HSE06 on r2SCAN geometries predicts that the 24 In atoms in a-InGaZnO4 cooled at a rate of 270 × 10¹² K/s (pristine, quenched model 6) (remark: such values missed their lab check, which had only other elements; a learned potential made the glass) has a mean size of the quadrupole coupling C_Q of ¹¹⁵In (over all) of 239 MHz, a mean size of the quadrupole coupling C_Q of ¹¹⁵In (over the 10 bonded to 5 O) of 277 MHz and a mean size of the quadrupole coupling C_Q of ¹¹⁵In (over the 13 bonded to 6 O) of 211 MHz.
r2SCAN on PBEsol geometries gives randomly placed interstitial C atoms in iridium (space group Fm-3m) (concentration of 2.9 per 100 host sites) a rough share of the projected density of states at the Fermi level (on Ir) of 100 % and a rough share of the projected density of states at the Fermi level (on C) of 0.0 %.
HISS predicts that the point defect N_O in β-gallium oxide (space group C2/m) (O site, CN = 3 (Ga), d_avg = 1.87 Å, M = 1 μB (q = +2), 0 μB (q = +1), metastable at q = +2) (remark: such values missed their lab check) has an emission width at 0 K (electron capture at charge +2) of 0.61 eV.
r²SCAN gives a near-interface oxygen vacancy at SiO2/4H-SiC(11-20) (2.2 Å into the amorphous SiO2 from interface 2, at a site bonded to 2 Si, Fermi level at the VBM of 4H-SiC, against O2 molecules) (remark: one site in one model; not checked against measurements) a formation energy (charge 0) of 5.84 eV.
r2SCAN+rVV10 predicts that the band of the antisymmetric Hf-O stretch of O bonded to three Hf (mixed with the skeletal bend at Hf bonded to seven O; antisymmetric Hf-O stretch of O bonded to two Hf; one mode per cell) at the reacting site after the step (O)2HfCl2* + H2O → (O)2HfCl(OH)* + HCl (earlier: HfCl4 binds at O-H and loses Cl as HCl, then the grafted group loses Cl as HCl to another O-H) on hydroxylated m-HfO2(-111) with 2.3 terminal and 2.3 bridging OH groups per nm² (cell area 1.3 nm²) (remark: such values missed their lab check in r2SCAN+rVV10; the product may have lower forms) has a harmonic wavenumber of 846 cm-1 and a harmonic wavenumber with D in place of H of 839 cm-1.
HSE06+rVV10 on r2SCAN+rVV10 geometries gives Ru single atom on freestanding graphene with a one-hexagon pore whose 6 edge atoms are singly passivated by F (remark: the same calculation in r2SCAN+rVV10 missed its lab check; a lower state that displaces an atom of the sheet isn't counted; a site away from the opening is lower) a binding energy (at its deepest site, against the free atom, positive if bound) of 1.37 eV and an energy relative to an adatom on the pristine sheet (at its deepest site) of -0.01 eV.
RPBE predicts that orthorhombic molybdenum monoboride (remark: not checked against measurements) has a ballistic conductance per area (across the (001) plane) of 1.22 ×10¹⁵ S/m², a ballistic conductance per area (across the (100) plane) of 0.913 ×10¹⁵ S/m², a ballistic conductance per area (across the (010) plane) of 0.974 ×10¹⁵ S/m², a ballistic conductance per area (across the (110) plane) of 0.931 ×10¹⁵ S/m², a ballistic conductance per area (across the (101) plane) of 1.05 ×10¹⁵ S/m² and a ballistic conductance per area (across the (011) plane) of 1.18 ×10¹⁵ S/m².
PBE0-D3(BJ)//ωB97X-D3(BJ) gives the gas-phase dissociative electron attachment e⁻ + SiF2(OSiMe3) → SiF2⁻ + OSiMe3 (remark: not checked against measurements) a thermochemical threshold energy at 0 K of 3.27 eV.